crystal & space group & case & method & remark & result \\
\hline
gas-phase dissociation Ru(allyl)I(CO)2⁻ → Ru(allyl)(CO)2 + I⁻ & - & - & ωB97M-V//ωB97X-D3(BJ) & not checked against measurements & energy of dissociation at 0 K 1.19 eV \\
InGaZnO4 & P2/m & Al on Zn's site next to Li on Zn's site, Ga and Zn ordered in rows, charge 0, atom: Al with 5 O at 1.80 to 2.08 Å, part of the defect & PBEsol ΔSCF on r²SCAN geometries & such values missed their lab check, which had only other elements & ΔE$_B$(Al 2p) relative to Al_Ga (q = 0) 0.20 eV \\
gas-phase dissociative electron attachment e⁻ + BMe(OEt) → B(OEt)⁻ (as loosely held pieces) + CH3 & - & - & B2GP-PLYP-D3(BJ)//ωB97X-D3(BJ) & not checked against measurements & thermodynamic threshold (T = 0 K) 1.50 eV \\
the reaction SiHF3* → SiF3* + H* on Ni-terminated δ-Ni2Si(100) (axes b < a < c) & - & - & rev-vdW-DF2 & not checked against measurements & Δ$_r$E for separately adsorbed species -0.08 eV \\
diffusion of the Ir vacancy along the Σ5 (310)[001] symmetric tilt grain boundary in CsCl-type IrAl & - & - & PBEsol & not checked against measurements & migration barrier along [001] 2.70 eV; migration barrier along [1$\bar{3}$0] 3.63 eV; minimum migration barrier over directions, relative to the bulk value -1.88 eV; migration barrier in the easiest direction minus the bulk's, plus the segregation energy -1.33 eV \\
outward migration of nitrogen at Rh(111) & - & 5.3 N/nm² adlayer (3 per cell), initial state: weakest-bound atom at its most stable site up to 2.15 Å deep, final state: at its most stable surface site, others adsorbed throughout & r²SCAN+rVV10 on rescaled rev-vdW-DF2 geometries & not checked against measurements; the slab may have a lower magnetic state & overall energy barrier without zero-point correction 0.67 eV \\
niobium atom replacing titanium in a free-standing TiS$_3$ monolayer & - & - & dielectric-dependent range-separated hybrid r²SCAN & such values missed their lab check & ε(0/1+) − E$_v$ 0.61 eV; E$_c$ − ε(0/1+) 0.90 eV; absolute (+1/0) transition level (vacuum level = 0) -5.42 eV \\
the reaction SiCl2N(C(CH3)(NCH3))(CH3)* → Me-amd* + SiCl2* on Si-terminated MnP-type RhSi(011) (axes b < a < c) & - & Me-amd: N,N'-dimethylacetamidinate & rev-vdW-DF2 & not checked against measurements & Δ$_r$E for separately adsorbed species -0.07 eV \\
MoOCl$_4$* → MoCl$_4$* + O* on Mo(321) with 10.8 × 10¹⁴ O atoms/cm² present beforehand & - & surface cell area 1.11 nm² & harmonic transition-state theory on rev-vdW-DF2 & this method missed its lab check on clean surfaces' barriers; the layer rearranges into a higher form than its reference, and a lower one may exist; it may split as it lands; the barrier may be far too high, as the top wasn't joined to the reactant; no saddle, as the path falls straight to the products; may be too fast, as any rise to the separated fragments isn't counted & base-10 logarithm of the forward reaction rate constant in s⁻¹ at 200 °C 6.3; base-10 logarithm of the forward reaction rate constant in s⁻¹ at 300 °C 7.4; base-10 logarithm of the forward reaction rate constant in s⁻¹ at 400 °C 8.2 \\
hydroxylated α-cristobalite SiO$_2$(101) (4.9 OH/nm², single silanols) & - & etch step (*O)SiF3 + HBr(g) → *OH + SiBrF3(g) (HBr breaking the last Si-O back bond; once the site has reacted with 2 HF), 1.63 nm² surface cell & HSE06-D3(BJ)//r²SCAN+rVV10 with a ωB97M-V cluster correction & r2SCAN+rVV10 missed its lab check on barriers; a higher saddle may lie on the way; the saddle covers only a later part of the step; the saddle covers only part of the step & ΔE‡_rev (adsorbed products → TS) 0.93 eV \\
bare (0001)-oriented ruthenium surface & - & F atom (in F3S; bonded to S; one of 3 alike) of reacted SF6 (split into F3S (on Ru) and 3 × F (on Ru)), at a coverage of 0.99/nm² & r²SCAN+rVV10 & other products may be lower & F–S bond length 1.59 Å; vertical distance above the highest heavy atom of the adsorbate-free surface 3.1 Å \\
thermal ALD of NiSi2 on Si-terminated NiSi2(111) from NiCp2, then SiH4, then H2 & - & doses: 10 Pa for 2 s then 100 Pa for 10 s then 100 Pa for 10 s, with 5 s purges & a mean-field microkinetic model on optB88-vdW//rev-vdW-DF2 (worse than guessing on published processes) & this model missed its lab check; growth from the precursor alone may be false; the model has no sink for the precursor's carbon, so any that stays limits growth; self-limited growth, off the film's composition, with solid SiC favoured; not yet steady & net areal density of Ni atoms added per cycle at 200 °C 0.15 atoms/nm²; net areal density of Si atoms added per cycle at 200 °C 0.069 atoms/nm² \\
P21/c monoclinic phase of ZrO$_2$ with Gd dopants at 6.25% of cation sites and charge-neutralizing O vacancies at 1.56% of sites & - & on a (001) polar-phase template at -2% epitaxial strain, in its own energetically favored orientation, one Zr$_{30}$Gd$_2$O$_{63}$ quasirandom configuration & r2SCAN & not checked against measurements & total energy relative to the ferroelectric orthorhombic (Pca2_1) film -22.0 meV per formula unit \\
3C-silicon carbide & - & Fe incorporated on the C sublattice & HSE06 & - & d$_{min}$(Fe–C), q = +3 2.04 Å; magnitude of the Fe displacement from its lattice site for defect charge +3 1.49 Å; d$_{min}$(Fe–Si), q = +2 2.16 Å; magnitude of the Fe displacement from its lattice site for defect charge +2 1.04 Å; d$_{min}$(Fe–Si), q = +1 2.10 Å; magnitude of the Fe displacement from its lattice site for defect charge +1 1.15 Å \\
gas-phase ion-pair formation e⁻ + GeH2(NHMe2) → GeH(NHMe2)⁺ + H⁻ + e⁻ & - & - & B2GP-PLYP-D3(BJ)//ωB97X-D3(BJ) & not checked against measurements & thermodynamic threshold (T = 0 K) 8.45 eV \\
the reaction Al(N(CH3)2)2I* → Al(N(CH3)2)I* + N(CH3)2* on Al-terminated γ-TiAl(110) & - & - & rev-vdW-DF2 & this method missed its lab check & energy barrier for the surface reaction from the adsorbed initial state 0.77 eV; transition-state energy relative to the gas-phase reactant -2.15 eV \\